compound & symmetry & method & average volume per atom [A^3/atom] \\
\hline
CaPd4O8 & R-3m & r²SCAN & 14.1 \\